Simulation summary

* K₂Li₄LuScSb₄ (space group C2/m): SevenNet-l3i5 (machine-learned potential) volume per atom 26.7 Å3/atom
* intermetallic Co₂In₃ (space group P-3m1): PET-OMat-S (machine-learned potential) volume per atom 17.9 Å3/atom
* intermetallic ZrIrZn₅ (space group P4/mmm): r²SCAN volume per atom 16.6 Å3/atom
* NiCu (space group Pm-3m): PET-OMat-S (machine-learned potential) volume per atom 11.2 Å3/atom
* intermetallic Sr₅CaMg₄ (space group P4/mmm): r²SCAN volume per atom 39.4 Å3/atom
* BaSrSnS4 (space group P21/m): r²SCAN volume per atom 28.8 Å3/atom
* Hf₂Sn₃S₂Se₈ (space group P3m1): rev-vdW-DF2 volume per atom 25.2 Å3/atom
* Ti4Mn (space group I4/m): r2SCAN+rVV10 volume per atom 15.5 Å3/atom
* CdHg₄Se₅ (cadmium mercury selenide) (space group I-4): revTPSS volume per atom 29.8 Å3/atom
* In₂Al₄PSb₅ (space group Cm), (001)-plane biaxial strain: -1.2%: r²SCAN volume per atom 29.2 Å3/atom
* AcOH (space group R-3m): MACE-MPA-0 (machine-learned potential) volume per atom 18.2 Å3/atom
* Ga₂Al₂BAs₅ (space group R3m), uniaxially strained by -1.2% along [0001]: GFN1-xTB (tight binding) volume per atom 20.7 Å3/atom
* Mn2STe (space group I-42d): HSE (remark: not the ground state) volume per atom 27.5 Å3/atom
* BeTl₂GeTe₄ (space group I-42m), I-42m ordering, 33% unlike pairs: GGA-PBEsol volume per atom 27.9 Å3/atom
* Sr2HfPtO6 (space group C2/m): GGA-PBEsol volume per atom 12.8 Å3/atom
* Au8In2SnPbSb4 (space group Cmmm): r²SCAN volume per atom 23.4 Å3/atom
* BaPtTeS₆ (space group P-31m): PET-OMat-S (machine-learned potential) volume per atom 27.4 Å3/atom
* CrCo₂PdN (chromium cobalt palladium nitride) (space group P4/mmm), uniaxially strained by +1.6% along [001]: GGA-PBEsol volume per atom 10.8 Å3/atom
* intermetallic RuPt₆Ag₃ (space group P3m1): r²SCAN volume per atom 15.6 Å3/atom
* CaCuSb₂ (calcium copper antimonide) (space group P4/nmm): GGA-PBEsol volume per atom 22.9 Å3/atom
* Y3Pd2Zn4 (space group C2/m): r²SCAN volume per atom 19.9 Å3/atom
* intermetallic BaAuZn₂Pb (space group I4mm): GGA-PBEsol volume per atom 24.3 Å3/atom
* MgHgZn2S4 (space group I-42m): HSE volume per atom 22.0 Å3/atom
* AuSn₂Te₃ (gold tin telluride) (space group Immm): r²SCAN volume per atom 28.6 Å3/atom